Computed values

When Ge(100)(2×1)-H (one H atop each dimer atom) with 1.6 F per nm² substituted for H (surface unit cell of 1.28 nm²) is calculated with r2SCAN+rVV10 (remark: from a provisional projection), the initial-state average ICOHP of the back bonds to Ge left unbroken, for surface Ge that gains 1 added F neighbors is -5.08 eV and the post-modification mean ICOHP of surviving Ge-Ge back bonds at surface Ge bonded to 1 added F is -5.14 eV.